DFT results

formula  space group  case  method  remark  e²qQ/h for ¹⁷O [MHz]  η$_Q$
o-hafnium dioxide  Pca2$_1$  scandium–tantalum complex (Sc$_{\mathrm{Hf}}$–Ta$_{\mathrm{Hf}}$), charge +1, spin 1/2, about C1 symmetry, nucleus: O with 2 Hf at 2.02 to 2.12 Å and 1 Sc at 2.14 Å, 2.67 Å from the atom with the most spin  HSE06  the electron may be partly the host's own; the sign means little, as η is near 1  -1.12  0.92